DFT results

HSE06 predicts that N on O's site next to a vacancy of Ga in β-Ga2O3 [C2/m] (charge -1, spin 1/2, on the Ga site with 4 O at a mean 1.84 Å and the O site with 3 Ga at a mean 1.87 Å, about C1 symmetry, nucleus: Ga with 5 O at 1.89 to 2.05 Å, 3.69 Å from the atom with the most spin) (remark: this charge is never the stable one; the isotropic part lacks core polarization) has an A_iso(⁶⁹Ga) of 10.6 MHz and an anisotropic part (A∥ − a_iso)/2 of the ⁶⁹Ga hyperfine interaction of 1.91 MHz.

DD-PBE0 on HSE06 geometries gives a Ga antisite on the N site (Ga_N) in gallium nitride (GaN) (charge -1, spin 1/2, about Cs symmetry, nucleus: Ga with 3 N at 1.94 to 1.99 Å and 1 Ga at 2.22 Å, 2.22 Å from the atom with the most spin, mean of 2 alike) (remark: the isotropic part lacks core polarization) an A_iso(⁶⁹Ga) of 211 MHz and an anisotropic part (A∥ − a_iso)/2 of the ⁶⁹Ga hyperfine interaction of 23.0 MHz.